[PET-MAD-S 1.6 (machine-learned potential)] Sb3AlN3As [Pm]: heat of formation = 0.0 eV/atom
[DFT-HSE06] KClF [No. 139]: heat of formation = -1.9 eV/atom